Computed values

Compound, Space group, System, Theory, Result
TiNiSi2, P4/mmm, (110) in-plane biaxial strain of +1.5%, DFT (PBEsol), density of states N(E) averaged over approximately EF ± 0.2 eV 0.494 states/eV per atom; average electron speed at the Fermi level 4.050 10⁵ m/s; energy relative to the unstrained structure 5.350 meV atom⁻¹; average in-plane stress (tensile positive) 4.646 GPa
TaNb2B2, P4/mbm, (001) in-plane biaxial strain of +4.5%, r2SCAN meta-GGA, density of states N(E) averaged over approximately EF ± 0.2 eV 0.330 states/eV per atom; energy relative to the unstrained structure 80.49 meV atom⁻¹; average in-plane stress (tensile positive) 20.46 GPa
alpha-W2C, P-3m1, (0001) in-plane biaxial strain of -1.6%, r2SCAN meta-GGA, density of states N(E) averaged over approximately EF ± 0.2 eV 0.476 states/eV per atom; average electron speed at the Fermi level 7.290 10⁵ m/s; energy relative to the unstrained structure 8.165 meV atom⁻¹; average in-plane stress (tensile positive) -6.508 GPa
TaPt2S6, C2/m, with the lattice vectors of TaPt2Se6, optB88-vdW, density of states N(E) averaged over approximately EF ± 0.2 eV 0.552 states/eV per atom
FeB-type HfSi, -, uniaxial [100] strain of +1%, r2SCAN meta-GGA, "density of states N(E) averaged over approximately EF ± 0.2 eV 0.211 states/eV per atom; energy relative to the unstrained structure 0.962 meV atom⁻¹; σ (uniaxial, tension positive) 1.920 GPa"
Au2CoSn, Fm-3m, with the lattice vectors of Au2PdSn, DFT (PBEsol), density of states N(E) averaged over approximately EF ± 0.2 eV 1.204 states/eV per atom; average electron speed at the Fermi level 2.421 10⁵ m/s; degree of spin polarisation around EF -68.14 %; maximum local spin moment 1.561 μB
Zr6TiTe2, P-62m, on the lattice of Zr6FeTe2, RPBE, density of states N(E) averaged over approximately EF ± 0.2 eV 0.776 states/eV per atom
beta-V2N, P-31m, -, revPBE, density of states N(E) averaged over approximately EF ± 0.2 eV 0.542 states/eV per atom
Hf3As2S3, P-62m, -, DFT-LDA, density of states N(E) averaged over approximately EF ± 0.2 eV 0.170 states/eV per atom
ordered In0.25Al0.75Sb, Pmm2, with the lattice vectors of GaAl3Sb4, r2SCAN meta-GGA, density of states N(E) averaged over approximately EF ± 0.2 eV 0.587 states/eV per atom
Ga3AsBi2, P3m1, with the lattice vectors of Ga3AsSb2, DFT (PBEsol), density of states N(E) averaged over approximately EF ± 0.2 eV 0.097 states/eV per atom
LiOsO3, R-3c, "(0001) biaxial strain, ε∥ = +3%, ε⊥ = 0", r2SCAN meta-GGA, density of states N(E) averaged over approximately EF ± 0.2 eV 0.573 states/eV per atom; energy relative to the unstrained structure 23.67 meV atom⁻¹; average in-plane stress (tensile positive) 11.86 GPa
Ga2AlPSb2, P3m1, (0001) in-plane biaxial strain of +0.75%, DFT (PBEsol), density of states N(E) averaged over approximately EF ± 0.2 eV 0.052 states/eV per atom; energy relative to the unstrained structure 1.020 meV atom⁻¹; average in-plane stress (tensile positive) 0.901 GPa
PtPdGeSi, Pmn21, -, DFT (PBEsol), density of states N(E) averaged over approximately EF ± 0.2 eV 0.256 states/eV per atom
Ta3W3N4, P4mm, uniaxial [001] strain of +1.5%, WC, density of states N(E) averaged over approximately EF ± 0.2 eV 0.267 states/eV per atom
Cu2Ag5In3, Pm, (001) in-plane biaxial strain of -1.5%, r2SCAN meta-GGA, density of states N(E) averaged over approximately EF ± 0.2 eV 0.318 states/eV per atom